DFT results

An O atom (bonded to 1 Ga and 3 Zn; 3.80 Å from the defect) at interstitial H (charge +1; as a hydroxyl; nearest metals Zn at 2.5 Å, Ga at 2.5 Å, Zn at 2.5 Å, Ga at 2.7 Å and Zn at 3.0 Å) in InGaZnO4 (amorphous, low density, 5.53 g/cm³) was studied in LAK on r2SCAN geometries (remark: such values missed their lab check; a learned potential made the glass), where its ¹⁷O quadrupolar coupling constant C_Q equals -3.32 MHz.